First-principles data

Crystal	Space group	Functional	Result
La2Cu(SeO3)4	#14	r2SCAN+U+rVV10	maximum on-site magnetic moment 0.70 μB; magnetization 0.00 T; energy change from FM to the most stable non-FM ordering -1 meV per magnetic atom
Mg2FeCo5As2	#127	r2SCAN	maximum on-site magnetic moment 3.02 μB; magnetization 0.67 T; magnitude of the spin polarisation P at the Fermi energy 11 %; energy change from FM to the most stable non-FM ordering 35 meV per magnetic atom